Calculated properties

According to HSE06, V_O with 2 N substituted for 2 adjacent O near the amorphous SiO$_2$/amorphous InGaZnO$_4$ interface (model 2) (d$_{int}$ = 2.3 Å (in a-InGaZnO$_4$, from interface #1)) (remark: one site in one model; one charge is only metastable; the glass itself may hold the carrier; involves a charge at which two N have bonded as N2 or its anion; the defect moves or rebonds away from this site; a nearby site is lower; a lower state of another sort isn't counted; includes a wider rearrangement of the stack; an unsure charge correction; its depth differs with its charge; this method missed its lab check) has a Fermi level above the amorphous InGaZnO$_4$ VBM at which charge states +5 and +4 have equal formation energy of 3.55 eV.